DFT results

gallium monoarsenide, vacancy-vacancy pair (v_As–v_Ga), charge +1, spin 1/2, about Cs symmetry, nucleus: As with 4 Ga at 2.45 to 2.47 Å, 4.06 Å from the atom with the most spin
functional: PBEsol on HSE06 geometries
remark: sensitive to the k-mesh; rough, as it's sensitive to the k-mesh
C_Q(⁷⁵As): 7.16 MHz